Calculated properties

## a-InGaZnO4 model prepared by cooling at 270 K/ps, O atom (bonded to 1 In and 2 Ga; 3.44 Å from the defect) at an O vacancy holding two H (charge +2; as one H on metal and a hydroxyl; the missing O was bonded to 2 In and 2 Zn; nearest metals Zn at 1.7 Å, Zn at 1.9 Å, In at 2.9 Å, In at 3.4 Å and Ga at 3.5 Å)
r²SCAN results
remark: such values missed their lab check; a learned potential made the glass; includes a lasting rearrangement of the glass
electric quadrupole coupling constant C_Q of the O-17 nucleus: 4.40 MHz
EFG asymmetry parameter η: 0.22

## amorphous In-Ga-Zn oxide (In:Ga:Zn = 3:2:1), O atom (bonded to 2 In, 1 Ga and 1 Zn; 3.24 Å from the defect) at an O vacancy holding one H (charge -1; as H on metal; the missing O was bonded to 3 In and 1 Ga; nearest metals Ga at 2.0 Å, In at 2.3 Å, In at 2.3 Å, In at 2.8 Å and Zn at 3.5 Å)
r²SCAN results
remark: such values missed their lab check; a learned potential made the glass; it may ionize in a larger cell; metals trap two of the electrons, and in HSE06 such forms are almost never as stable as charge +1; includes a lasting rearrangement of the glass
electric quadrupole coupling constant C_Q of the O-17 nucleus: -3.89 MHz
EFG asymmetry parameter η: 0.11